Calculated properties

With RPBE, we obtain for the (010) surface of InScN2 (indium scandium nitride) (space group Pna2_1) (t_film = 10.6 Å) an E_vac − E_CBM of 2.29 eV.

With HSE06@PBE, we obtain for the (001) surface of orthorhombic-I HfO2 (space group Pbca) (15.1 Å film) an E_vac − E_CBM of 3.29 eV. When HfO2 (phase not stated) is measured, the electron affinity is 2.7 eV.

With DFT (PBEsol), we obtain for the (11-20) surface of GaAlP2 (space group P3m1) (9.6 Å film) an E_vac − E_CBM of 4.03 eV.

With DFT (PBE), we obtain for the (11-20) surface of Li2CuAlAs2 (space group R3m) (8.3 Å film) an E_vac − E_CBM of 3.24 eV.

Calculations on corundum-type diindium trioxide(0001) (space group R-3c) (t_film = 7.3 Å) with PBE+D3(BJ) yield an E_vac − E_CBM of 4.85 eV. Experiment gives In2O3 (Ia-3) an electron affinity of 4.45 eV.

Calculations on copper indium selenide(11-20) (space group P3m1) (t_film = 4.1 Å) with DFT (PBEsol) yield an E_vac − E_CBM of 4.03 eV. As measured, CuInSe2 (chalcopyrite, I-42d) has an electron affinity of 4.58 eV (300 K).

With DFT (PBE), we obtain for the (100) surface of YNbO4 (space group P21) (5.1 Å film) an E_vac − E_CBM of 4.07 eV.

Calculations on LiAsSe2(110) (space group C2/m) (t_film = 5.4 Å) with DFT (PBEsol) yield an E_vac − E_CBM of 4.76 eV.

Calculations on the (11-20) surface of CsSbF6 (space group R-3) (4.1 Å film) with revPBE+D3 yield an E_vac − E_CBM of 4.22 eV.

Calculations on the (11-20) surface of In2GaAlP4 (indium gallium aluminum phosphide) (space group P3m1) (t_film = 10.1 Å) with HSE06@PBE yield an E_vac − E_CBM of 3.63 eV.

Calculations on a nanosheet of HfZrN2Cl2 with DFT (LDA) yield an E_vac − E_CBM of 4.81 eV.

Calculations on the (110) surface of zinc-blende AlAs (space group F-43m) (4.1 Å film) with HSE06@PBE yield an E_vac − E_CBM of 3.41 eV. In experiments on AlAs (F-43m), the electron affinity is 3.5 eV (300 K).

Calculations on a nanosheet of ZrSnS4 (zirconium tin sulfide) with DFT (r2SCAN) yield an E_vac − E_CBM of 6.21 eV.

With DFT (LDA), we obtain for In2AlPAs2(010) (space group Cm) (t_film = 4.1 Å) an E_vac − E_CBM of 3.90 eV.

Calculations on GaBNSb(11-20) (space group R3m) (t_film = 3.5 Å) with DFT (PBEsol) yield an E_vac − E_CBM of 3.52 eV.

With PBE+D3(BJ), we obtain for a nanosheet of cadmium dichloride (space group R-3m) (number of layers: 3) an E_vac − E_CBM of 4.27 eV.

Calculations on the (010) surface of HgP4 (space group P21/c) (10.4 Å film) with DFT (r2SCAN) yield an E_vac − E_CBM of 4.42 eV.

With DFT (r2SCAN), we obtain for zinc-blende aluminum monophosphide(110) (space group F-43m) (t_film = 7.7 Å) an E_vac − E_CBM of 4.23 eV.

With PBE+U, we obtain for α-sodium cobalt oxide(11-20) (t_film = 4.3 Å) an E_vac − E_CBM of 3.24 eV.

Calculations on a nanosheet of Sb3GaSe4Te2 with DFT (PBEsol) (remark: doubtful) yield an E_vac − E_CBM of 4.74 eV.

Calculations on the (11-20) surface of LuCuS2 (lutetium copper sulfide) (space group P3m1) (t_film = 7.6 Å) with HSEsol yield an E_vac − E_CBM of 2.74 eV.

Calculations on a nanosheet of ScGe2SbSe5 (space group P3m1) (1-layer) with DFT (LDA) (remark: doubtful) yield an E_vac − E_CBM of 5.66 eV.

With DFT (PBE), we obtain for a (10-10)-oriented slab of zinc telluride (thickness ≈ 11 Å, O substituted for the outermost Te) an E_vac − E_CBM of 4.54 eV.

Calculations on the (110) surface of Mg3ZnO4 (magnesium zinc oxide) (space group P4/mmm) (t_film = 4.2 Å) with HSEsol yield an E_vac − E_CBM of 1.99 eV.